DFT results

- (001) AlTaO<sub>4</sub> surface (#12), 6.2 Å film: WC CBM depth below vacuum 2.62 eV
- (010) CuGaSSe surface (#9), 7.7 Å film: HSE CBM depth below vacuum 3.56 eV